Au$_7$InGe$_2$ in I4/mmm, #139; MACE-MPA-0 (machine-learned potential); volume 19.8 Å³/atom
Pt$_2$Pd$_2$Zr$_3$As$_4$ in Fmm2, #42; HSE06; energy of mixing from Zr3Pt4As4 and Zr3Pd4As4 in the I-42m structure 0.012 meV/atom
Zn$_9$Sc$_2$Ca in C2/m, #12; HISS; computed band gap 0.00 eV
Cu$_3$Sr in R-3m, #166; HSE06; density of states within about 0.2 eV of the Fermi level 0.295 states/eV per atom; mean Fermi velocity 8.591 10⁵ m/s
ZrCoGe in P4/nmm, (100) surface, 9.5 Å film; LDA; density of states within about 0.2 eV of the Fermi level 0.719 states/eV per atom
MgZrSb2 in P-3m1, Ag substituting for Mg, 1 in 9; r2SCAN; lattice constant a 4.137 Å; lattice constant c 6.891 Å; mean distance from the doped site to its 6 nearest neighbours 2.936 Å; change in volume per atom -0.365 %
LaCaBa in P4/nmm, #129; HSE12s; density of states within about 0.4 eV of the Fermi level 1.242 states/eV per atom
BiAuPd$_4$Mg$_2$ in R-3m, #166, (11-20) surface, 11.3-Å-thick slab; HSE06; work function 4.31 eV
Cr2B in I4/mcm, Br substituting for B, 1 in 8; r²SCAN+SOC; substitution energy 6.35 eV
Ru2Co5 in R-3m; r2SCAN; volume 11.9 Å³/atom
Al$_5$Ga$_2$N$_7$ in R3m, #160, carbon dopant on a nitrogen site (C$_{N}$) (site 1 of 7), 14.3% C doping; r2SCAN; computed gap between filled and empty levels 0.000 eV
Zr$_6$HfSc in Amm2, #38, neutral hafnium-site vacancy (V$_{Hf}$), 32-atom supercell; HSE06; density of states within about 0.4 eV of the Fermi level 0.705 states/eV per atom